Calculated properties

Task: estimate the rVV10 result for PtTeSe (P3̄m1).
Answer: ΔH_f -0.32 eV/atom

Task: estimate the DFT (r2SCAN) result for FeMg₆Ge₂ (P6̄2m).
Answer: ΔH_f 0.01 eV/atom